Simulation summary

Q: What does r2SCANh give for BaTaO3 in Pm-3m, No. 221?
A: The volume is 13.6 Å³ per atom.

Q: What does perturbation theory (r2SCAN) give for BiRhSe in P213, No. 198 (temperature: 600, bands: hse06, carriers: holes, doping: 19)?
A: The electronic permittivity, as AMSET was given it is 27.1.